Simulation summary

r2SCAN+D3(BJ)-ATM predicts that a neutral In-on-P antisite (site 3 of 4) in In6GaP4As3 (P1) (28-atom cell) (remark: doubtful) has a total spin moment per cell of 0.142 μB and a largest atomic spin magnetic moment of 0.021 μB.
TM gives GaAlSe3 (Cmc21) a calculated energy band gap of 2.00 eV.